Calculated properties

diffusion of the pair of substitutional Mn and a vacancy on Al sites along the (211) twin boundary in θ-CuAl2 | PBEsol (remark: not checked against measurements; may depend on the cell's width; a lower path may exist) | migration barrier (along [01-1]) 0.85 eV | migration barrier (in the plane, perpendicular to [01-1]) 0.85 eV | migration barrier in the easiest direction minus the bulk's 0.08 eV | migration barrier in the easiest direction minus the bulk's, plus the segregation energy -0.60 eV
a-GeSe, reaction Ge-Se + H2O → Ge-OH + H-Se of one molecule with one Ge-Se bond, at one 2.47 Å bond picked as typical, with the attacked Ge bonded to 2 Se and 2 Ge, and the leaving Se to 3 Ge at angles of 111° and 116° to the bond, in the product | r2SCAN+rVV10 (remark: a learned potential made the glass) | distance from the attacked Ge to the leaving Se 3.23 Å | distance from the attacked Ge to the molecule's O 1.85 Å | distance from the molecule's O to the transferred H 3.37 Å | distance from the leaving Se to the transferred H 1.48 Å
one Ti adatom on the Mo(110) surface biaxially compressed by 3% | r2SCAN+rVV10 (remark: not checked against measurements) | hopping diffusion barrier in the easiest direction 0.355 eV
bare (0001)-oriented slab of hexagonal La2O3, F atom (in F5Mo; bonded to Mo, and to 2 La of the surface; F-Mo 2.07 Å, F-surface La 2.70 to 2.71 Å) of reacted MoF6 (split into F5MoO (with O from the slab, on La) and F (on La)), adsorbate coverage of 0.83 per nm² | r2SCAN ΔSCF on r2SCAN+rVV10 geometries (remark: not checked against measurements; other products may be lower) | initial-state part of the F 1s shift (relative to F bonded to Mo in gaseous MoF6) -2.45 eV
amorphous oxide with a metal composition of In:Ga:Zn = 2:3:1, Ga atom (bonded to 4 O; 3.51 Å from the defect) at an O vacancy holding one H (charge -1; as H on metal; the missing O was bonded to 2 In and 2 Ga; nearest metals Ga at 1.8 Å, In at 2.4 Å, Ga at 2.5 Å, In at 3.1 Å and In at 3.3 Å) | HSE06 on r2SCAN geometries (remark: such values missed their lab check; a learned potential made the glass; it may ionize in a larger cell; metals trap two of the electrons, and in HSE06 such forms are almost never as stable as charge +1) | quadrupole coupling C_Q of ⁷¹Ga -23.3 MHz
GaSb(110) (clean surface), etch step *GaBr + HBr(g) → *GaBr-Br + H (on 1 Sb), where Br is shared with Ga (HBr splitting its H-Br bond; once the site has reacted with 1 HBr), 1.58 nm² surface cell | r2SCAN+rVV10 | zero-point correction to the reaction energy (from the separated reactants to the product) 0.03 eV
6-cation-layer (100) free-standing slab of AlN in the body-centred tetragonal (P42/mnm) phase, 2×1 slab supercell, top and bottom each binding 2 H2O per 33 Å² cell, (hkl) in the 5.3 × 5.3 × 3.1 Å setting | r2SCAN on r2SCAN+rVV10 geometries (remark: the same calculation in r2SCAN+rVV10 missed its lab check) | surface energy (mean of both faces, relative to the crystal and free H2O at 0 K) -1.00 J/m2 | energy change from the bare film (per H2O taken up, negative if favorable) -2.817 eV
amorphous In-Ga-Zn oxide (In:Ga:Zn = 1:3:2), O atom (bonded to 1 In, 1 Ga and 1 Zn; 2.94 Å from the defect) at an O vacancy (charge 0; the missing O was bonded to 2 In and 1 Ga; nearest metals In at 1.3 Å, In at 1.8 Å, Ga at 2.9 Å, Zn at 3.3 Å and Zn at 3.5 Å) | r²SCAN (remark: not checked against measurements; a learned potential made the glass; with the core hole its sign may differ) | initial-state O 1s binding-energy shift (relative to its element's mean in the defect-free film) -0.24 eV | initial-state O 1s binding-energy shift (relative to the same atom without the defect) -0.19 eV
unpassivated NiO(100) surface, ligand transfer O* + CCl4 → O-CCl3* + Cl*, which hands Cl to a top Ni atom (originally bonded to 5 O), 1.38 nm² surface cell | rev-vdW-DF2//r2SCAN+rVV10 (remark: not checked against measurements; a spin crossing wasn't calculated; its electronic state is in doubt; other bonds change too) | activation barrier (from an intermediate) 1.51 eV | transition-state energy (relative to the separated reactants) -0.14 eV | reverse barrier 2.54 eV | overall barrier (largest rise from any state to a later one) 1.51 eV
iPrOH adsorbed on chlorinated rutile TiO2(110), with 2.6 terminal Cl and 2.6 bridging Cl per nm², undissociated, 0.87 molecules/nm² | r2SCAN+rVV10 (remark: not checked against measurements; depends on the slab's thickness) | adsorption energy (negative if bound) -1.65 eV
Nb in place of one Rh atom 1.8 Å below the Rh(100) surface | BEEF-vdW on rescaled rev-vdW-DF2 geometries (remark: the same calculation in rev-vdW-DF2 missed its lab check on pure metals) | substitution energy (Nb taken from solid Nb, Rh returned to solid Rh) -2.16 eV | segregation energy (from the like site 3.7 Å deep, negative if this site is favored) -0.50 eV
amorphous In-Zn oxide (In:Zn = 1:3), O atom (neighbours Zn at 1.92 Å (which has 4 O), Zn at 1.94 Å (4 O), Zn at 1.95 Å (4 O), Zn at 2.19 Å (4 O)), defect-free, quenched sample 6, 1 eV broadening, energy scale calibrated to ZnO's measured peak | r2SCAN with half a core hole (remark: not checked against measurements; a learned potential made the glass) | peak cross-section of the O K-edge absorption (1st of 3 peaks) 1.32 Mb | peak cross-section of the O K-edge absorption (2nd of 3 peaks) 0.73 Mb | peak cross-section of the O K-edge absorption (3rd of 3 peaks) 0.61 Mb
B on the Si site near the interface of HfO2 on Si(001), interface 1 (upper Si(001) against HfO2) + 0.0 Å into a-HfO2 | HSE06 (remark: one site in one model; includes a wider rearrangement of the stack; this method missed its lab check) | transition level above valence band of Si (+1/-1) 0.67 eV
an SnS-type monolayer of SiGeS2 (Si and S above, Ge and S below), in a form with no polar shift, on its own relaxed lattice | PBEsol (remark: not checked against measurements; the gap closes away from the polar form, so it's sensitive to the k-mesh) | energy relative to the polar form 106.79 meV per 4-atom cell
monoclinic hafnium oxide [#14], pair made of a Lu substitutional on Hf and an In substitutional on Hf, charge -1, spin 1/2, about C1 symmetry, nucleus: O with 2 Hf at 2.01 to 2.03 Å and 1 Lu at 2.25 Å, 2.79 Å from the atom with the most spin | HSE06 (remark: this charge is never the stable one) | isotropic ¹⁷O hyperfine coupling a -2.90 MHz | axial ¹⁷O hyperfine coupling b (A∥ = a + 2b) -4.17 MHz | quadrupole coupling eQVzz/h of ¹⁷O 1.04 MHz | field-gradient asymmetry η 0.48 | net spin on the atom (in its Voronoi cell) 0.022 electrons | net s spin on the atom (in its PAW sphere) 0.001 electrons
amorphous oxide of In and Zn in the atomic ratio 5:1, O atom (bonded to 3 In and 1 Zn at 1.98 to 2.28 Å), melt-quench model no. 5, without defects | HSE06 on r2SCAN geometries (remark: such values missed their lab check; a learned potential made the glass) | quadrupole coupling C_Q of ¹⁷O 1.67 MHz